Formula; Symmetry; Functional; Bulk modulus B0 [GPa]
LaSc3; Cmmm; GGA-PBEsol; 46
trigonal MgYPt₂Al₂; P3̄m1, no. 164; MACE-MPA-0 (machine-learned potential); 90
orthorhombic MgZn₆O₇; Imm2, no. 44; GGA-PBEsol; 141
rhombohedral YNiMnZn; R3m, no. 160; GGA-PBEsol; 86
tetragonal Ba₂Sc₂Si₂O; I4/mmm, no. 139; SevenNet-l3i5 (machine-learned potential); 34
tetragonal Ni₂PtPd; P4/mmm, no. 123; GGA-PBEsol; 230
Al4TiSnO10; Amm2; GGA-PBEsol; 185
trigonal MoGaN₂; P3m1, no. 156; GGA-PBEsol; 220